Calculated properties

Crystal & Symmetry & Method & Average electron effective mass [m_0] \\
\hline
In2GaAs3 & I-4m2 & r2SCAN+rVV10 & 0.03 \\
Ra₂Ag₅CmS₆ & C2/m & r2SCAN meta-GGA & 0.35 \\
Fr₂P₂Si & Ibam & r2SCAN+rVV10 & 0.50 \\
At₂Lu₂Si & R-3m & r2SCAN+rVV10 & 0.33 \\